First-principles data

Crystal, Case, Functional, Remark, Result
transition state in the aqueous oxidation of the Ge-H bond of Ge(GeH3)3-H (a cluster model of germanium) by H2O2 with NH3, "3 further explicit waters, etchant at 1 mol/L, its parts already together, one-step oxidation; at this point: Ge-O forms, H-O forms, Ge-H breaks, O-O breaks and H transfer", B3LYP-D4/C-PCM, -, Ge(central)–H(leaving) bond length 1.648 Å; unsigned wavenumber of the imaginary mode 768 cm⁻¹; d(Ge–O) of the forming bond 2.852 Å; entering group–reaction centre–leaving group angle 14 deg
the first intermediate in the aqueous cleavage of the Ge-H bond of GeH2(GeH3)-H (a cluster model of germanium) by NH2O⁻, "3 further explicit waters, etchant at 1 mol/L, associative path; at this point: adduct", B3LYP-D4/C-PCM, -, Ge(central)–H(leaving) bond length 1.653 Å; d(Ge–O) of the new bond 2.193 Å; angle between the newly formed bond and the leaving-group bond 175 deg
the gas-phase ligand exchange GeH(CH2CH3)3 + Zn(C2H5)2 → Ge(CH2CH3)4 + ZnH(C2H5), -, ωB97X-D3(BJ), -, first reactant's reacting Ge–H bond length 1.55 Å; first-reactant Mayer bond order for the Ge–H bond that undergoes reaction 0.95; Hirshfeld partial charge on the Ge atom of the first reactant 0.34 e; length of the reacting Zn–C bond in the second reactant 1.96 Å; second-reactant Mayer bond order for the Zn–C bond that undergoes reaction 0.97; Hirshfeld charge of the zinc atom in the second reactant 0.48 e
transition state for conversion of GeH(OH)3 and H2O into Ge(OH)4 and H2 by homogeneous vapor-phase protonolysis, singlet path, ωB97X-D3(BJ), -, distance between the Ge and H atoms of the bond being broken 1.86 Å; Ge–H Mayer BO (bond being broken) 0.43; distance between the H and O atoms of the bond being broken 1.29 Å; H–O Mayer BO (bond being broken) 0.34; bond-forming Ge···O distance 1.97 Å; Mayer bond order of the forming Ge-O bond 0.67
first transition state in the aqueous cleavage of the Ge-H bond of GeH3-H by OH⁻ with N(CH3)4⁺, "3 further explicit waters, etchant at 1 mol/L, its parts already together, associative path; at this point: Ge-O forms", B3LYP-D4/C-PCM, the vibrations don't confirm a saddle, Ge(central)–H(leaving) bond length 1.643 Å; unsigned wavenumber of the imaginary mode 4 cm⁻¹; d(Ge–O) of the forming bond 2.270 Å; entering group–reaction centre–leaving group angle 177 deg